Simulation summary

monoclinic MoZr4W3Si8 in Pm / DFT-PBEsol / mean distance from the Zr site to its 7 nearest neighbours: 2.724 Å
monoclinic ZrHfSiGe in Pm / DFT-PBEsol / mean distance from the Zr site to its 7 nearest neighbours: 2.780 Å
monoclinic ZrO2 in P21/c / DFT-PBEsol / mean distance from the Zr site to its 7 nearest neighbours: 2.150 Å
monoclinic ordered Hf0.5Zr0.5O2 in P2_1 / DFT-PBEsol / mean distance from the Zr site to its 7 nearest neighbours: 2.155 Å
ZrTiO4 in Pc / DFT-PBE / mean distance from the Zr site to its 7 nearest neighbours: 2.169 Å
monoclinic Zr2WHfSi4 in Pm / DFT-PBE / mean distance from the Zr site to its 7 nearest neighbours: 2.742 Å